We ran r2SCAN+rVV10 on the band of the O-H stretch of OH bonded to Si (2 modes per cell) at the reacting site before the step O-H* + SiH3(NiPr2) → O-SiH3* + HNiPr2 on SiO2(101) (α-cristobalite, 4.9 single silanols/nm²) (supercell cross-section 1.6 nm²) (remark: not checked against measurements) and found that its per-cell infrared absorption intensity for light polarized normal to the surface is 8.8 km/mol. We ran r2SCAN on r2SCAN+rVV10 geometries on an O atom (bonded to C and Zr; one of 4 alike) of gaseous tetramethoxozirconium (Zr(OMe)4) (isolated molecular species) and found that its O Bader charge (ground state) is -1.26 e and its q_Bader(O) with the core hole (hole charge included) is -0.71 e. When Sb segregated at the Σ9 (221)[1-10] symmetric tilt grain boundary in fcc Cu (one impurity atom per 0.77 nm²) is calculated with r²SCAN (remark: only its sign was checked against measurements), the change in ideal work of separation per segregant atom, Rice-Wang thermodynamic model, segregant at its most favourable site on either fracture surface (negative if embrittling) is -1.85 eV and the change in work of separation per unit area (solute at its most stable site on either fracture surface) is -0.39 J m-2. When NH3 adsorbed on bare Ag(111) (coverage 0.87 per nm², intact) is calculated with r2SCAN+rVV10, the Bader charge on the adsorbate (net, positive for electron loss) is 0.09 e and the ΔΦ is -0.71 eV.